First-principles data

orthorhombic Sr2Mg3 (Cmce)
functional: DFT (r2SCAN)
PDOS(EF) of strontium 4d orbitals per eV per atom of Sr: 0.99

HfNiAl4 (Cmcm)
functional: DFT (r2SCAN)
PDOS(EF) of hafnium 5d orbitals per eV per atom of Hf: 0.70
PDOS(EF) of nickel 3d orbitals per eV per atom of Ni: 0.26
PDOS(EF) of aluminum 3p orbitals per eV per atom of Al: 0.13

orthorhombic CaLa5Mg6 (Cmmm)
functional: DFT (r2SCAN)
PDOS(EF) of calcium 3d orbitals per eV per atom of Ca: 0.72
PDOS(EF) of lanthanum 5d orbitals per eV per atom of La: 1.57
PDOS(EF) of lanthanum 4f orbitals per eV per atom of La: 0.14

Rh5IrGa6 (Immm)
functional: DFT (r2SCAN)
PDOS(EF) of rhodium 4d orbitals per eV per atom of Rh: 0.51
PDOS(EF) of iridium 5d orbitals per eV per atom of Ir: 0.27
PDOS(EF) of gallium 4s orbitals per eV per atom of Ga: 0.056
PDOS(EF) of gallium 4p orbitals per eV per atom of Ga: 0.15

tetragonal LiCaSnN (I4mm)
functional: DFT (r2SCAN)
PDOS(EF) of calcium 3d orbitals per eV per atom of Ca: 0.14
PDOS(EF) of tin 5s orbitals per eV per atom of Sn: 0.041
PDOS(EF) of tin 5p orbitals per eV per atom of Sn: 0.41
PDOS(EF) of nitrogen 2p orbitals per eV per atom of N: 0.17

orthorhombic Sc3PtZn (Cmcm)
functional: DFT (r2SCAN)
PDOS(EF) of scandium 3d orbitals per eV per atom of Sc: 0.68
PDOS(EF) of platinum 5d orbitals per eV per atom of Pt: 0.18
PDOS(EF) of zinc 3d orbitals per eV per atom of Zn: 0.013

rhombohedral Sc4Co2Ag (R-3m)
functional: DFT (r2SCAN)
PDOS(EF) of scandium 3d orbitals per eV per atom of Sc: 0.59
PDOS(EF) of cobalt 3d orbitals per eV per atom of Co: 0.26
PDOS(EF) of silver 4d orbitals per eV per atom of Ag: 0.052

LaRhPd4 (Cmmm)
functional: DFT (r2SCAN)
PDOS(EF) of lanthanum 5d orbitals per eV per atom of La: 0.24
PDOS(EF) of lanthanum 4f orbitals per eV per atom of La: 0.043
PDOS(EF) of rhodium 4d orbitals per eV per atom of Rh: 1.31
PDOS(EF) of palladium 4d orbitals per eV per atom of Pd: 0.64

orthorhombic Nb5Pt (Cmmm)
functional: DFT (r2SCAN)
PDOS(EF) of niobium 4d orbitals per eV per atom of Nb: 0.67
PDOS(EF) of platinum 5d orbitals per eV per atom of Pt: 0.67

Ti5NiIr4 (P4/mmm)
functional: DFT (r2SCAN)
PDOS(EF) of titanium 3d orbitals per eV per atom of Ti: 1.23
PDOS(EF) of nickel 3d orbitals per eV per atom of Ni: 0.83
PDOS(EF) of iridium 5d orbitals per eV per atom of Ir: 0.36

hexagonal V4GaC2S (P-6m2)
functional: DFT (r2SCAN)
PDOS(EF) of vanadium 3d orbitals per eV per atom of V: 1.18
PDOS(EF) of gallium 4s orbitals per eV per atom of Ga: 0.017
PDOS(EF) of gallium 4p orbitals per eV per atom of Ga: 0.14
PDOS(EF) of carbon 2p orbitals per eV per atom of C: 0.059
PDOS(EF) of sulfur 3p orbitals per eV per atom of S: 0.099

monoclinic Cr4As3 (Cm)
functional: DFT (r2SCAN)
PDOS(EF) of chromium 3d orbitals per eV per atom of Cr: 0.46
PDOS(EF) of arsenic 4s orbitals per eV per atom of As: 0.020
PDOS(EF) of arsenic 4p orbitals per eV per atom of As: 0.17

Fe13Ge2 (P-1)
functional: DFT (r2SCAN)
PDOS(EF) of iron 3d orbitals per eV per atom of Fe: 0.47
PDOS(EF) of germanium 4s orbitals per eV per atom of Ge: 0.048
PDOS(EF) of germanium 4p orbitals per eV per atom of Ge: 0.22

orthorhombic CsAuAmSe3 (Cmcm)
functional: r2SCAN+rVV10
PDOS(EF) of gold 5d orbitals per eV per atom of Au: 0.19
PDOS(EF) of americium 6d orbitals per eV per atom of Am: 0.070
PDOS(EF) of americium 5f orbitals per eV per atom of Am: 1.02
PDOS(EF) of selenium 4p orbitals per eV per atom of Se: 0.32

tetragonal Y7Ni2Zn (P4/mbm)
functional: DFT (r2SCAN)
PDOS(EF) of yttrium 4d orbitals per eV per atom of Y: 1.20
PDOS(EF) of nickel 3d orbitals per eV per atom of Ni: 0.29
PDOS(EF) of zinc 3d orbitals per eV per atom of Zn: 0.019

tetragonal ordered NiRhGe0.5Si0.5 (P4mm)
functional: DFT (r2SCAN)
PDOS(EF) of nickel 3d orbitals per eV per atom of Ni: 0.84
PDOS(EF) of rhodium 4d orbitals per eV per atom of Rh: 0.88
PDOS(EF) of germanium 4s orbitals per eV per atom of Ge: 0.072
PDOS(EF) of germanium 4p orbitals per eV per atom of Ge: 0.23
PDOS(EF) of silicon 3p orbitals per eV per atom of Si: 0.21

cubic LiRh2Ga (Fm-3m)
functional: DFT (r2SCAN)
PDOS(EF) of rhodium 4d orbitals per eV per atom of Rh: 0.73
PDOS(EF) of gallium 4s orbitals per eV per atom of Ga: 0.070
PDOS(EF) of gallium 4p orbitals per eV per atom of Ga: 0.33

orthorhombic Ta6Fe5Ni (Immm)
functional: DFT (r2SCAN)
PDOS(EF) of tantalum 5d orbitals per eV per atom of Ta: 0.63
PDOS(EF) of iron 3d orbitals per eV per atom of Fe: 0.42
PDOS(EF) of nickel 3d orbitals per eV per atom of Ni: 0.65

rhombohedral AuSnSe2 (R-3m)
functional: r2SCAN+rVV10
PDOS(EF) of gold 5d orbitals per eV per atom of Au: 0.097
PDOS(EF) of tin 5s orbitals per eV per atom of Sn: 0.50
PDOS(EF) of tin 5p orbitals per eV per atom of Sn: 0.025
PDOS(EF) of selenium 4p orbitals per eV per atom of Se: 0.51

tetragonal YSc4 (I4/mmm)
functional: DFT (r2SCAN)
PDOS(EF) of yttrium 4d orbitals per eV per atom of Y: 1.21
PDOS(EF) of scandium 3d orbitals per eV per atom of Sc: 0.81

Zr2Zn3 (P4/mbm)
functional: DFT (r2SCAN)
PDOS(EF) of zirconium 4d orbitals per eV per atom of Zr: 0.52
PDOS(EF) of zinc 3d orbitals per eV per atom of Zn: 0.009

monoclinic Ti3CuIn (C2/m)
functional: DFT (r2SCAN)
PDOS(EF) of titanium 3d orbitals per eV per atom of Ti: 0.68
PDOS(EF) of copper 3d orbitals per eV per atom of Cu: 0.090
PDOS(EF) of indium 5s orbitals per eV per atom of In: 0.011
PDOS(EF) of indium 5p orbitals per eV per atom of In: 0.18

orthorhombic BaPdAl2 (Cmcm)
functional: DFT (r2SCAN)
PDOS(EF) of barium 5d orbitals per eV per atom of Ba: 0.63
PDOS(EF) of palladium 4d orbitals per eV per atom of Pd: 0.17
PDOS(EF) of aluminum 3p orbitals per eV per atom of Al: 0.49

tetragonal La3Ag2Al (P4/mmm)
functional: DFT (r2SCAN)
PDOS(EF) of lanthanum 5d orbitals per eV per atom of La: 1.23
PDOS(EF) of lanthanum 4f orbitals per eV per atom of La: 0.11
PDOS(EF) of silver 4d orbitals per eV per atom of Ag: 0.094
PDOS(EF) of aluminum 3p orbitals per eV per atom of Al: 0.32